{"compound": "B5N4Sb", "space_group": "I-4m2", "method": "SevenNet-l3i5 (machine-learned potential)", "volume per atom [A^3/atom]": 7.8}